YInO3 (Ibca), wavelength: 193, thickness: 2000, diameter: 50, bias: 3, gap: HSE06, bands: semilocal | a photodiode's simulation (drift-diffusion, with HSE06's gap and AMSET on r²SCAN's bands) | QE at 193 nm 100 %
Mn2SiB2 (Cmmm) | DFT (r2SCAN) | bulk modulus B_0 177 GPa
BaPrBi (I4/mmm) | Meep, on r²SCAN | wire-grid extinction ratio (ER) at λ = 365 nm 23.0 dB | transmission of the wire grid at 365 nm 66 %
Zn2Si2SbAs3 (C2) | AMSET without the carriers' screening of phonons (r²SCAN's bands fitted to HSE06's, with spin-orbit coupling) | p-type carrier mobility at 600 K computed with AMSET 166 cm²/Vs | Seebeck coefficient calculated with AMSET at 600 K and a hole concentration of 10¹⁹ cm⁻³ 349 μV/K | AMSET-calculated p-type mobility at 600 K along the axis with the second-highest mobility 162 cm²/Vs | polar optical phonon scattering rate of holes in the pure crystal at 600 K 21.9 per ps | fraction of hole scattering due to polar phonons in the pure crystal at 600 K 88 % | σ (p = 10¹⁹ cm⁻³, 600 K, AMSET) 151 S/cm
CaTeO4 (Pbcn) | hybrid DFT (HSE06) | E_f -1.81 eV atom⁻¹
RbTl3O5 (Pnma) | r²SCANh | calculated smallest direct band-gap energy E_g,dir 1.08 eV | calculated band gap with SOC 1.07 eV | ρ 8.61 g/cc | energy relative to competing phases -6 meV/atom
Ag8Se (211) surface (I4/mmm) | r²SCAN+rVV10 | work function φ 4.54 eV
Na3LiGa4Si8O24 (P2) | an independent-particle absorption spectrum (r²SCAN, shifted to HSE06's gap) | calculated blueshift of the optical absorption onset from the electronic band gap 0.21 eV | double refraction for 589 nm light 0.009 | index of refraction at 589 nm 1.67